Ir2Co3Rh (space group Pmm2)
functional: DFT (PBEsol)
density of states within about 0.2 eV of the Fermi level: 1.312 states/eV per atom
spin polarisation near the Fermi level: -16.80 %
largest spin moment on one atom: 1.583 μB

Ti2Nb2IrCu (space group P4/mmm)
functional: r2SCAN meta-GGA
density of states within about 0.2 eV of the Fermi level: 0.883 states/eV per atom

ZrAuAl (space group Imma)
functional: DFT (PBEsol)
remark: doubtful: the average over energy may be far from the value at the Fermi level itself, and can even change the other way
density of states within about 0.2 eV of the Fermi level: 1.134 states/eV per atom

NpPd2Si2 (space group I4/mmm), +3.6% biaxial strain in (110), no Poisson relaxation
functional: r2SCAN meta-GGA
remark: not the ground state
density of states within about 0.2 eV of the Fermi level: 0.733 states/eV per atom
spin polarisation near the Fermi level: 6.77 %
largest spin moment on one atom: 3.755 μB
energy relative to the unstrained cell: 40.63 meV/atom
mean in-plane stress, positive in tension: 9.364 GPa

Ni5PtAl2 (space group I4/mmm)
functional: r2SCAN meta-GGA
density of states within about 0.2 eV of the Fermi level: 0.517 states/eV per atom
spin polarisation near the Fermi level: -60.43 %
largest spin moment on one atom: 0.444 μB

Ni3N (space group P6322), +1% [1-100] uniaxial strain
functional: OFR2
density of states within about 0.2 eV of the Fermi level: 0.602 states/eV per atom

Mg4Ag3Ge (space group R-3m)
functional: r2SCAN meta-GGA
density of states within about 0.2 eV of the Fermi level: 0.270 states/eV per atom

NbWAl2Rh2 (space group Imm2), on the lattice of NbWRu2Rh2
functional: r2SCAN+rVV10
density of states within about 0.2 eV of the Fermi level: 0.852 states/eV per atom